DFT results

Calculations on Hf-doped CaTiO3 perovskite (3 Hf replacing Ti per 8 f.u.) (one special quasirandom structure, stress-free) with HSE06 on r2SCAN+rVV10 geometries (remark: not checked against measurements) yield a formation energy relative to 0.625 perovskite CaTiO3 + 0.375 perovskite CaHfO3 of 67.0 meV per formula unit.